Simulation summary

* Zr atom occupying an Ta site in amorphous Ta<sub>36</sub>Si<sub>14</sub>N<sub>50</sub>, avg. over sites: RPBE on r²SCAN geometries (remark: not checked against measurements; a learned potential made the glass; only 1 site gave a value; sites were chosen for an easy hop of the host's atom) E<sub>bind</sub> to an adjacent Ta vacancy (> 0 for attraction) 0.44 eV, vacancy exchange barrier with a neighboring Ta vacancy 0.34 eV, activation energy offset from tantalum self-diffusion by vacancy hopping (migration energy difference minus vacancy binding energy) -1.11 eV
* Hf atom occupying an Ta site in amorphous Ta<sub>4</sub>N<sub>5</sub>, avg. over sites: RPBE on r²SCAN geometries (remark: not checked against measurements; a learned potential made the glass; sites were chosen for an easy hop of the host's atom) E<sub>bind</sub> to an adjacent Ta vacancy (> 0 for attraction) 0.15 eV, vacancy exchange barrier with a neighboring Ta vacancy 0.72 eV, activation energy offset from tantalum self-diffusion by vacancy hopping (migration energy difference minus vacancy binding energy) -0.37 eV
* W atom occupying an Ta site in amorphous Ir<sub>45</sub>Ta<sub>55</sub>, avg. over sites: PBEsol on r²SCAN geometries (remark: not checked against measurements; a learned potential made the glass; only 2 sites gave a value; sites were chosen for an easy hop of the host's atom) E<sub>bind</sub> to an adjacent Ta vacancy (> 0 for attraction) -0.53 eV, vacancy exchange barrier with a neighboring Ta vacancy 0.92 eV
* Si atom occupying an Ta site in amorphous Ta<sub>4</sub>N, avg. over sites: RPBE on r²SCAN geometries (remark: not checked against measurements; a learned potential made the glass; sites were chosen for an easy hop of the host's atom) E<sub>bind</sub> to an adjacent Ta vacancy (> 0 for attraction) -0.05 eV, vacancy exchange barrier with a neighboring Ta vacancy 0.79 eV, activation energy offset from tantalum self-diffusion by vacancy hopping (migration energy difference minus vacancy binding energy) 0.18 eV
* Ti atom occupying an Ta site in amorphous Ta<sub>36</sub>Si<sub>14</sub>N<sub>50</sub>, avg. over sites: PBEsol on r²SCAN geometries (remark: not checked against measurements; a learned potential made the glass; only 1 site gave a value; sites were chosen for an easy hop of the host's atom) E<sub>bind</sub> to an adjacent Ta vacancy (> 0 for attraction) -0.26 eV, vacancy exchange barrier with a neighboring Ta vacancy 0.75 eV, activation energy offset from tantalum self-diffusion by vacancy hopping (migration energy difference minus vacancy binding energy) 0.03 eV
* Na on Ta's site in amorphous Ta4N5, mean over sites: r²SCAN (remark: not checked against measurements; a learned potential made the glass; only 1 site gave a value; sites were chosen for an easy hop of the host's atom) E<sub>bind</sub> to an adjacent Ta vacancy (> 0 for attraction) -0.71 eV, vacancy exchange barrier with a neighboring Ta vacancy 0.96 eV, activation energy offset from tantalum self-diffusion by vacancy hopping (migration energy difference minus vacancy binding energy) 0.29 eV
* Ag atom occupying an Ta site in amorphous Cu<sub>50</sub>Ta<sub>50</sub>, avg. over sites: r²SCAN (remark: not checked against measurements; a learned potential made the glass; only 2 sites gave a value; sites were chosen for an easy hop of the host's atom) E<sub>bind</sub> to an adjacent Ta vacancy (> 0 for attraction) 0.17 eV, vacancy exchange barrier with a neighboring Ta vacancy 0.30 eV
* Rh atom occupying an Ta site in amorphous Cu<sub>50</sub>Ta<sub>50</sub>, avg. over sites: RPBE on r²SCAN geometries (remark: not checked against measurements; a learned potential made the glass; only 2 sites gave a value; sites were chosen for an easy hop of the host's atom) E<sub>bind</sub> to an adjacent Ta vacancy (> 0 for attraction) -0.26 eV, vacancy exchange barrier with a neighboring Ta vacancy 0.83 eV
* Ag atom occupying an Ta site in amorphous Ta<sub>75</sub>Si<sub>25</sub>, avg. over sites: RPBE on r²SCAN geometries (remark: not checked against measurements; a learned potential made the glass; sites were chosen for an easy hop of the host's atom) E<sub>bind</sub> to an adjacent Ta vacancy (> 0 for attraction) 0.37 eV, vacancy exchange barrier with a neighboring Ta vacancy 0.32 eV, activation energy offset from tantalum self-diffusion by vacancy hopping (migration energy difference minus vacancy binding energy) -0.50 eV
* Ir atom occupying an Ta site in amorphous Ta<sub>40</sub>W<sub>35</sub>Si<sub>25</sub>, avg. over sites: PBEsol on r²SCAN geometries (remark: not checked against measurements; a learned potential made the glass; only 2 sites gave a value; sites were chosen for an easy hop of the host's atom) E<sub>bind</sub> to an adjacent Ta vacancy (> 0 for attraction) -0.06 eV, vacancy exchange barrier with a neighboring Ta vacancy 0.99 eV, activation energy offset from tantalum self-diffusion by vacancy hopping (migration energy difference minus vacancy binding energy) 0.18 eV
* La atom occupying an Ta site in amorphous Ta<sub>2</sub>N, avg. over sites: r²SCAN (remark: not checked against measurements; a learned potential made the glass; only 1 site gave a value; sites were chosen for an easy hop of the host's atom) E<sub>bind</sub> to an adjacent Ta vacancy (> 0 for attraction) 2.72 eV
* Ru atom occupying an Ta site in amorphous Ta<sub>75</sub>Si<sub>25</sub>, avg. over sites: PBEsol on r²SCAN geometries (remark: not checked against measurements; a learned potential made the glass; sites were chosen for an easy hop of the host's atom) E<sub>bind</sub> to an adjacent Ta vacancy (> 0 for attraction) -0.05 eV, vacancy exchange barrier with a neighboring Ta vacancy 1.09 eV, activation energy offset from tantalum self-diffusion by vacancy hopping (migration energy difference minus vacancy binding energy) 0.74 eV
* Sn atom occupying an Ta site in amorphous Ta<sub>50</sub>Si<sub>20</sub>N<sub>30</sub>, avg. over sites: r²SCAN (remark: not checked against measurements; a learned potential made the glass; some hops differ from the host atom's; sites were chosen for an easy hop of the host's atom) E<sub>bind</sub> to an adjacent Ta vacancy (> 0 for attraction) 0.73 eV
* Ru atom occupying an Ta site in amorphous Cu<sub>50</sub>Ta<sub>50</sub>, avg. over sites: r²SCAN (remark: not checked against measurements; a learned potential made the glass; only 2 sites gave a value; sites were chosen for an easy hop of the host's atom) E<sub>bind</sub> to an adjacent Ta vacancy (> 0 for attraction) -0.46 eV, vacancy exchange barrier with a neighboring Ta vacancy 0.96 eV
* W atom occupying an Ta site in amorphous Ta<sub>50</sub>Si<sub>20</sub>N<sub>30</sub>, avg. over sites: RPBE on r²SCAN geometries (remark: not checked against measurements; a learned potential made the glass; sites were chosen for an easy hop of the host's atom) E<sub>bind</sub> to an adjacent Ta vacancy (> 0 for attraction) -0.16 eV
* Ge atom occupying an Ta site in amorphous TaN, avg. over sites: PBEsol on r²SCAN geometries (remark: not checked against measurements; a learned potential made the glass; some hops don't start from their lowest state; the glass settled further at some sites; some hops differ from the host atom's; sites were chosen for an easy hop of the host's atom) E<sub>bind</sub> to an adjacent Ta vacancy (> 0 for attraction) -0.04 eV
* Mo on Ta's site in amorphous Cu50Ta50, mean over sites: PBEsol on r²SCAN geometries (remark: not checked against measurements; a learned potential made the glass; some hops don't start from their lowest state; only 2 sites gave a value; sites were chosen for an easy hop of the host's atom) E<sub>bind</sub> to an adjacent Ta vacancy (> 0 for attraction) -0.37 eV, vacancy exchange barrier with a neighboring Ta vacancy 0.62 eV
* K atom occupying an Ta site in amorphous TaN, avg. over sites: PBEsol on r²SCAN geometries (remark: not checked against measurements; a learned potential made the glass; some hops differ from the host atom's; some hops don't start from their lowest state; only 2 sites gave a value; sites were chosen for an easy hop of the host's atom) E<sub>bind</sub> to an adjacent Ta vacancy (> 0 for attraction) 1.57 eV
* Bi atom occupying an Ta site in amorphous TaN, avg. over sites: PBEsol on r²SCAN geometries (remark: not checked against measurements; a learned potential made the glass; some hops differ from the host atom's; only 2 sites gave a value; sites were chosen for an easy hop of the host's atom) E<sub>bind</sub> to an adjacent Ta vacancy (> 0 for attraction) 2.26 eV
* Mo atom occupying an Ta site in amorphous Ir<sub>45</sub>Ta<sub>55</sub>, avg. over sites: PBEsol on r²SCAN geometries (remark: not checked against measurements; a learned potential made the glass; only 2 sites gave a value; sites were chosen for an easy hop of the host's atom) E<sub>bind</sub> to an adjacent Ta vacancy (> 0 for attraction) -0.49 eV, vacancy exchange barrier with a neighboring Ta vacancy 0.84 eV
* Mg atom occupying an Ta site in amorphous Ta<sub>4</sub>N<sub>5</sub>, avg. over sites: PBEsol on r²SCAN geometries (remark: not checked against measurements; a learned potential made the glass; some hops differ from the host atom's; only 2 sites gave a value; sites were chosen for an easy hop of the host's atom) E<sub>bind</sub> to an adjacent Ta vacancy (> 0 for attraction) -0.30 eV, activation energy offset from tantalum self-diffusion by vacancy hopping (migration energy difference minus vacancy binding energy) -0.74 eV
* Cu atom occupying an Ta site in amorphous TaN, avg. over sites: r²SCAN (remark: not checked against measurements; a learned potential made the glass; some hops differ from the host atom's; only 1 site gave a value; sites were chosen for an easy hop of the host's atom) E<sub>bind</sub> to an adjacent Ta vacancy (> 0 for attraction) 0.13 eV
* W atom occupying an Ta site in amorphous Ta<sub>40</sub>W<sub>35</sub>Si<sub>25</sub>, avg. over sites: r²SCAN (remark: not checked against measurements; a learned potential made the glass; only 2 sites gave a value; sites were chosen for an easy hop of the host's atom) E<sub>bind</sub> to an adjacent Ta vacancy (> 0 for attraction) -0.22 eV, vacancy exchange barrier with a neighboring Ta vacancy 1.07 eV, activation energy offset from tantalum self-diffusion by vacancy hopping (migration energy difference minus vacancy binding energy) 0.35 eV
* Sn atom occupying an Ta site in amorphous Ta<sub>4</sub>N<sub>5</sub>, avg. over sites: r²SCAN (remark: not checked against measurements; a learned potential made the glass; only 2 sites gave a value; sites were chosen for an easy hop of the host's atom) E<sub>bind</sub> to an adjacent Ta vacancy (> 0 for attraction) 0.59 eV